Computed values

formula & space group & theory & remark & energy of formation [eV/atom] \\
\hline
ordered W$_{0.5}$Mo$_{0.5}$Se$_{1.5}$Te$_{0.5}$ & P3m1 & PBE & doubtful: it includes the strain energy of another functional's geometry & -0.45 \\